Crystal & Case & Method & on-site spring constant k$_{min}$ of magnesium in the most compliant direction [eV/Å²] & on-site IFC of Mg (intermediate axis) [eV/Å²] & Maximum principal value of the onsite force-constant tensor Φ$_{ii}$ of the magnesium atom [eV/Å²] \\
\hline
alpha-Ga$_2$O$_3$ & Mg$_{Ga}$ defect, net charge +1 e & GGA-PBEsol & 9.4 & 12.1 & 21.9 \\